Computed values

[PBEsol] Si: silicon with 3 As added and 4 Si removed, in charge state +1, structure 8278bc: energy from the start = -0.48 eV